Task: estimate the MS2 result for Sr₂CoNbO₆ (space group No. 225) (remark: doubtful: it includes the strain energy of another functional's geometry).
Answer: energy of formation -2.66 eV per atom

Task: estimate the PET-MAD-S 1.6 (machine-learned potential) result for BaLiPt (space group No. 129).
Answer: energy of formation -0.67 eV per atom

Task: estimate the RPA@r2SCAN result for SnHgS₂ (space group No. 164) (remark: doubtful: it includes the strain energy of another functional's geometry).
Answer: energy of formation -0.43 eV per atom

Q: What does r2SCAN meta-GGA give for NaCaHfNbO6 (space group F-43m)?
A: The energy of formation is -3.19 eV per atom.